Formula; Symmetry; Functional; Calculated widest gap near the Fermi level [eV]; Calculated gap between filled and empty levels [eV]
Na2Ge3P3; P-1; MGGAC; 1.810; 1.810